Calculated properties

formula, space group, case, functional, remark, γ_surf [J m⁻²], observed
(100) TiCoNiSi₆ surface, I4mm, 5.4 Å thick film, SevenNet-0 (machine-learned potential), -, 1.10, -
(101̄0) HfNb₂CN₂ surface, P3̄m1, 10.9 Å thick film, vdW-DF-C09, doubtful: it includes the strain energy of another functional's geometry, 2.93, -
(110) α-SnS surface, Pnma, 9.5 Å thick film, PBEsol, doubtful: it includes the strain energy of another functional's geometry, 0.47, -
(010) ordered NiGe₀.₅Si₀.₅ surface, P2₁/m, 10.1 Å thick film, PET-OMat-S (machine-learned potential), -, 1.50, -
(112̄0) ordered YSc₀.₅Ga₀.₅N₂ surface, R3m, 4.9 Å thick film, PBEsol, -, 2.04, -
(100) BiCuSeO surface, P4/nmm, 7.7 Å thick film, PET-OMat-S (machine-learned potential), -, 0.39, -
thortveitite-type Cd2As2O7, C2/m, "(110) surface, 10.9 Å film", MACE-MPA-0+D3(BJ) (machine-learned potential), -, 0.55, -
(101̄0) NiAs-type SnCu surface, -, 14.3 Å thick film, PBEsol, -, 0.97, -
(110) GaP surface, -, 13.5 Å thick film, PET-OMat-S (machine-learned potential), -, 0.74, "surface energy = 1.9 J/m² (zinc-blende, (110) face)"
(010) ordered Mg₀.₅Zn₀.₅O surface, Pmmn, 6.4 Å thick film, rigid-ion Morse (force field), -, 1.06, -
(010) h-TiAl₂ surface, -, 18.2 Å thick film, PBEsol, doubtful: it includes the strain energy of another functional's geometry, 1.74, -
(101̄0) Sc₂VN₃ surface, P3̄m1, 5.2 Å thick film, LDA, -, 2.80, -
(110) KCl surface, -, 13.5 Å thick film, PET-MAD-S 1.6+D3(BJ) (machine-learned potential), -, 0.39, KCl (Fm-3m): mean surface energy = 0.11 J/m² (298 K)
(0001) hcp Rh surface, -, 6.5 Å thick film, MEAM (force field), -, 2.53, -
rock-salt NaCl, Fm-3m, "(001) surface, 14.0 Å film", SCAN, doubtful: it includes the strain energy of another functional's geometry, 0.21, "surface energy = 0.3 J/m² ((001) face, extrapolated to 0 K, cleavage or contact angle)"
(110) NbW₂CrP₂ surface, P4mm, 4.5 Å thick film, PBEsol, doubtful: it includes the strain energy of another functional's geometry, 2.14, -
(001) monoclinic InGaO₃ surface, C2/m, 17.7 Å thick film, SevenNet-l3i5 (machine-learned potential), -, 1.24, -
(0001) hexagonal NbSi₂ surface, -, 6.6 Å thick film, PET-OMAD-S (machine-learned potential), -, 2.13, -
AgAsO2, C2, "(001) surface, 12.6 Å film", SevenNet-l3i5+D3(BJ) (machine-learned potential), -, 0.50, -
(112̄0) ordered ZnS₀.₅Se₀.₅ surface, R3m, 7.9 Å thick film, PET-OMat-S (machine-learned potential), -, 0.32, -
TiMo, Cmmm, "(100) surface, 14.3 Å film", EAM (force field), -, 2.01, -
(100) NbMo₂ surface, Fmmm, 6.4 Å thick film, PET-OMAD-S (machine-learned potential), -, 3.30, -
(101̄0) AgLiCl₂ surface, R3̄m, 6.5 Å thick film, PBE, doubtful: it includes the strain energy of another functional's geometry, 0.21, -
(001) TiO₂ surface, Pnma, 4.5 Å thick film, PBEsol, -, 0.80, "TiO2 (rutile, P42/mnm): mean surface energy = 2.2 J/m² (surface enthalpy)"
(110) B2 NiMn surface, Pm3̄m, 4.1 Å thick film, MEAM (force field), -, 1.33, -
(101̄0) ordered Zr₀.₅Ti₀.₅N surface, R3̄m, 3.6 Å thick film, PBEsol, doubtful: it includes the strain energy of another functional's geometry, 2.97, -
(311) CaCl₂ surface, Fm3̄m, 10.0 Å thick film, r2SCAN, doubtful: it includes the strain energy of another functional's geometry, 0.26, -
(0001) ilmenite-type MgSnO₃ surface, R3̄, 19.0 Å thick film, rigid-ion Morse (force field), -, 0.98, -
(112̄0) GaAl₂Sb₃ surface, P3m1, 8.8 Å thick film, LDA, doubtful: it includes the strain energy of another functional's geometry, 0.69, -
(110) Ir₄ZnAlB₄ surface, C2/m, 5.7 Å thick film, PET-OMat-S (machine-learned potential), -, 1.79, -
(100) ThGeTe surface, I4/mmm, 8.3 Å thick film, r²SCAN+SOC, doubtful: it includes the strain energy of another functional's geometry, 0.98, -
(110) Ni₃Sn₄ surface, C2/m, 11.6 Å thick film, optB88-vdW, doubtful: it includes the strain energy of another functional's geometry, 1.20, -